Calculated properties

Ge3Se2S (space group P3m1) by r2SCAN+rVV10 → bulk modulus K 40 GPa
triclinic CaSi2O5 by r2SCAN+U, scaled to measurement → E_em(Mn²⁺) from r²SCAN+U 2.27 eV